First-principles data

When iridium replacing silicon (IrSi) in Bi2Si3O9 [P6_3/m] (substitution level 1/6) is calculated with r²SCAN, the net μ_spin per cell is 1 Bohr magnetons and the maximum local spin moment is 0.428 Bohr magnetons.